Ta2CoRu [Fm-3m] was studied in DFT-r2SCAN, where its bulk modulus B equals 239 GPa.

Within DFT-PBEsol, NbSbO5 [P21/c] is found to have a shear modulus of 75 GPa and a Young's modulus of 185 GPa.